Calculated properties

| formula | symmetry | theory | result |
|---|---|---|---|
| LaPd5Al2 | I4/mmm | DFT-r2SCAN | elastic stiffness C11 195 GPa; elastic stiffness C12 101 GPa; elastic stiffness C13 103 GPa; elastic stiffness C33 177 GPa; elastic stiffness C44 49.7 GPa; elastic stiffness C66 49.8 GPa |
| Ca2Cu2O5 | Pna2_1, No. 33 | DFT-r2SCAN | elastic shear modulus 37.2 GPa; modulus of elasticity 94.9 GPa; Poisson's ratio σ 0.27; mass per unit volume 4.12 g/cm3; B 64.9 GPa; universal elastic anisotropy index 1.1 |
| CaRh6SiSb3 | P-6m2, No. 187 | DFT-r2SCAN | Ca 3d contribution to N(EF) in states per eV per Ca atom 0.16; Rh 4d contribution to N(EF) in states per eV per Rh atom 0.46; Si 3p contribution to N(EF) in states per eV per Si atom 0.14; Sb 5s contribution to N(EF) in states per eV per Sb atom 0.030; Sb 5p contribution to N(EF) in states per eV per Sb atom 0.25 |
| Ba4Bi2P | C2/m | r2SCAN+rVV10 | elastic stiffness C44 22.2 GPa; elastic stiffness C55 20.5 GPa; elastic stiffness C66 20.6 GPa; elastic stiffness C15 2.1 GPa; elastic stiffness C25 -2.6 GPa; elastic stiffness C35 0.5 GPa |
| Sr2AgIrO6 | P-1, No. 2 | DFT-r2SCAN | me* 3.10 m_0 |
| TiVO4 | C2, No. 5 | r2SCAN+U shifted to the HSE06 gap | RI (589 nm, ⊥ bc plane) 2.34; nc(589 nm) 2.66; refractive index along the b axis at 589 nm 2.80 |
| CrRuRhGa | F-43m | DFT-r2SCAN | Fermi-level density of states 0.024 per eV per atom |
| Ti2TaPt5 | Ibam, No. 72 | DFT-r2SCAN | reflectance at 450 nm 54 %; reflectance at 550 nm 51 %; reflectance at 633 nm 51 %; reflectance at 650 nm 51 % |
| Y2PdIn3 | Pmm2, No. 25 | DFT-r2SCAN | magnetisation μ0M 0.019 T; spin polarization P at the Fermi energy 13 % |
| Fe4CoAl | P4/mmm | DFT-r2SCAN | absorption cross section per particle volume (C_abs/V) for a small sphere immersed in water, 400 to 700 nm 15 μm²/μm³; absorption cross section per particle volume (C_abs/V) for a small sphere immersed in water, 700 to 1350 nm 5.4 μm²/μm³ |
| L10 CoNi | P4/mmm | DFT-r2SCAN | Vzz(Co) -3.32 ×10²¹ V/m²; cobalt electric field gradient (EFG) asymmetry parameter 0.00; magnitude of the Co quadrupole coupling constant 33.8 MHz; highest nuclear quadrupole resonance frequency of cobalt 7.23 MHz; Vzz(Ni) -0.88 ×10²¹ V/m²; nickel electric field gradient (EFG) asymmetry parameter 0.00 |
| Mg3Ag2Al | Fd-3m, No. 227 | DFT-r2SCAN | ΔEf -0.17 eV atom⁻¹ |
| NiPt3Al4 | R3, No. 146 | DFT-r2SCAN | ε″ (interband, 0.5 eV) 8.0; ε″ (interband, 0.75 eV) 19; ε″ (interband, 1 eV) 38; ε″ (interband, 1.25 eV) 41; ε″ (interband, 1.5 eV) 32; ε″ (interband, 2 eV) 16 |
| K2SrP2O6 | C2/m, No. 12 | DFT-r2SCAN | electron effective mass for density of states calculations 0.80 m_0; 300 K effective density of conduction-band states NC 1.8e+19 cm⁻³; splitting between the lowest and second-lowest conduction bands 1.11 eV; mh 1.6 m_0; m*_DOS,h 1.9 m_0; effective density of states in the valence band at 300 K 6.4e+19 cm⁻³ |
| KBa2USe5 | Immm, No. 71 | r2SCAN+rVV10 | average volume per atom 35.5 Å³ per atom |
| NaSmCoWO6 | P2_1, No. 4 | r2SCAN+U | average Na Bader charge 0.89 e; average Sm Bader charge 2.22 e; average Co Bader charge 1.45 e; average W Bader charge 3.16 e; average O Bader charge -1.29 e |
| Cs3NaHg2F8 | P-3m1, No. 164 | DFT-r2SCAN | electron effective mass for density of states calculations 0.74 m_0; 300 K effective density of conduction-band states NC 1.6e+19 cm⁻³; splitting between the lowest and second-lowest conduction bands 1.07 eV; mh 11 m_0; m*_DOS,h 14 m_0; effective density of states in the valence band at 300 K 1.4e+21 cm⁻³ |
| FrLi2P | Pmmn, No. 59 | r2SCAN with spin–orbit coupling | valence-band spin splitting Δv 0.00 meV; valence-band spin-splitting strength αv 0.00 eV Å; conduction band spin-splitting energy 0.00 meV; coefficient α of the linear-in-k spin splitting in the conduction band 0.00 eV Å |
| SrFeAgP | P4/nmm, No. 129 | DFT-r2SCAN | Neel temperature 334 K; mean-field critical temperature 617 K; paramagnetic Curie temperature θp -966 K; bandwidth of spin-wave excitations 375 meV; spin-wave velocity along the fastest direction 110 km s⁻¹ |
| Pd3SnTe | Pmc2_1, No. 26 | DFT-r2SCAN | real part of the dielectric constant at a wavelength of 633 nm -8.2; imaginary part of the dielectric function at 633 nm 19 |
| Ti5Si2Bi2 | Cmce | DFT-r2SCAN | smallest silicon–silicon separation d_min 2.45 angstrom; minimum titanium–silicon bond distance d_min 2.56 angstrom; minimum titanium–bismuth bond distance d_min 2.87 angstrom |
| SrCaB12 | P4/mmm, No. 123 | DFT-r2SCAN | Sr 4d contribution to N(EF) in states per eV per Sr atom 0.020; Ca 3d contribution to N(EF) in states per eV per Ca atom 0.019; B 2p contribution to N(EF) in states per eV per B atom 0.010 |
| Sc12Co6Zn | Im-3, No. 204 | DFT-r2SCAN | Vzz(Sc) 1.85 ×10²¹ V/m²; scandium electric field gradient (EFG) asymmetry parameter 0.89; magnitude of the Sc quadrupole coupling constant 9.85 MHz; highest nuclear quadrupole resonance frequency of scandium 1.93 MHz; Vzz(Co) 4.64 ×10²¹ V/m²; cobalt electric field gradient (EFG) asymmetry parameter 0.71 |
| TlPbTeI | R3m, No. 160 | r2SCAN+rVV10 | ab-plane hole mass 0.30 m_0; hole mass parallel to the c-axis 0.48 m_0 |